## NaLiCu2O4 (P-1), neutral O vacancy (4-fold site), 24-atom cell, from the pure elements
MACE-MPA-0 (machine-learned potential) results
defect formation enthalpy ΔH$_{f}$: 2.11 eV

## rock-salt PbS (110), thickness t = 8.5 Å
hybrid DFT (HSE06) results
IP: 5.16 eV
experimental value: PbS (Fm-3m): ionisation energy 5 eV (photoemission threshold)

## wilkmanite (Ni$_{3}$Se$_{4}$), (001) facet, thickness t = 10.5 Å
BLYP results
work function Φ: 4.84 eV

## InGaAlSb$_{3}$ (11-20) (No. 156), thickness t = 4.4 Å
PW91 results
EA: 3.80 eV

## TaNbSe8 (P422)
DFT (PBE) results
V/N: 23.3 Å³ per atom

## ordered Sn$_{0.2}$Si$_{0.8}$C (No. 8), neutral vacant C site (site 1 of 5), 30 atoms per supercell, pure elements as reference
DFT-LDA results
remark: doubtful: it includes the strain energy of another functional's geometry
defect formation enthalpy ΔH$_{f}$: 4.70 eV

## TaWMo$_{2}$Si$_{8}$ (010) (No. 35), thickness t = 11.8 Å
DFT (PBEsol) results
surface energy γ: 2.51 J/m^2

## BiSbS$_{3}$ (No. 62), ultrathin sheet, 1-layer slab
PET-MAD-S 1.6+D3(BJ) (machine-learned potential) results
cleavage energy: 0.52 J/m^2

## Fe3Co (Immm), (010) surface, 4.0 Å film
DFT (r2SCAN) results
work function Φ: 4.81 eV

## FeGa$_{2}$F$_{9}$ (No. 164)
LDA+U results
total magnetic moment per atom: 0.42 μB/atom

## Sc3In2N5 (C2/m)
PET-OMAD-S (machine-learned potential) results
V/N: 11.7 Å³ per atom

## trigonal Au3Li2Rb (P-3m1, No. 164)
PET-MAD-S 1.6 (machine-learned potential) results
modulus of rigidity (Hill average): 13.28 GPa
Hill-averaged Young's modulus: 34.69 GPa
maximum zone-centre phonon frequency ω$_{max}$ of the modelled cell: 352.8 cm-1
ν$_{VRH}$: 0.306
aggregate compressional wave velocity V$_{P}$: 2.405 km s⁻¹
shear sound speed (polycrystalline): 1.272 km s⁻¹